Simulation summary

crystal; space group; case; theory; remark; result
ZrPd2O6; P-31m; -; DFT (PBEsol); -; formation energy from the elements -1.40 eV atom⁻¹
HfZr3O8; Pm; -; hybrid DFT (HSE06); -; "energy at which optical absorption first reaches 10 per micrometre 6.003 eV; optical reflectivity at a wavelength of 589 nm 15.59 %; real part of the complex refractive index at 589 nm 2.305; 589 nm extinction coefficient 0.000; real part of the complex refractive index at 193 nm 3.200; 193 nm extinction coefficient 0.353"
OsO2Cl2; I4/mmm; 2D sheet, layer count 1; rVV10; doubtful; work function Φ 7.12 eV
In8P2SnAs5; P2; pair in the middle configuration; DFT (LDA); doubtful: it includes the strain energy of another functional's geometry; pairwise interaction energy ΔE_int (positive = repulsive) -0.048 eV
HfTa2Nb3N6; P-6m2; point defect O_N (next to 6 Nb), 1/24 substitution; DFT (r2SCAN); -; "length of lattice vector a 2.983 angstrom; c-axis lattice parameter 16.80 angstrom; mean dopant–neighbour distance over the 6 closest atoms 2.251 angstrom; volume change per atom 0.161 %"
Zn3Cd2S4Se; P1; -; hybrid DFT (HSE06); -; V/N 22.6 Å3/atom
Y3ScAl4; P4/mmm; (110) surface, 7.4 Å film; DFT (PBEsol); -; electronic density of states near the Fermi level (within about 0.2 eV) 1.045 states/eV per atom
BaBiS2F; P4/nmm; (1 0 0) surface, film thickness 10.3 Å; hybrid DFT (HSE06); -; calculated energy gap 0.30 eV